Simulation summary

trigonal BaCaPt2Ga2(11-20) surface (P-3m1, No. 164), t_film = 6.6 Å
functional: GGA-PBEsol
remark: doubtful
electronic DOS in a window of about ±0.2 eV centered on the Fermi energy: 0.594 states/eV per atom

tetragonal Ti5Mn4Co(110) surface (P4/mmm, No. 123), t_film = 8.3 Å
functional: BLYP
remark: doubtful
magnetic moment per atom: 0.49 μB/atom